Computed values

r2SCAN predicts that Ga4TiO8 (space group C2/m) has a bulk modulus of 172 GPa.

r²SCAN+U predicts that Ba3VO5 (space group I4/mcm) has a bulk modulus of 77 GPa.

r2SCAN predicts that BaRhIn6 (space group P4/mmm) has a bulk modulus of 58 GPa.

r2SCAN gives LaCo2 (space group P6/mmm) a bulk modulus of 88 GPa.

r²SCAN+rVV10 gives Zr2AlN MAX phase a bulk modulus of 153 GPa.

r2SCAN gives Pd2Zn (space group I4/mmm) a bulk modulus of 167 GPa.

r2SCAN gives GdCoSi (space group P4/nmm) a bulk modulus of 92 GPa.

r²SCAN+U gives Nd8MnCr7O24 (space group P-1) a bulk modulus of 190 GPa.